Computed values

* O diffusion along the (21-31) twin boundary in hcp Ru: r²SCAN (remark: this method missed its lab check) segregation energy from its most stable site in bulk Ru (negative if bound) -2.06 eV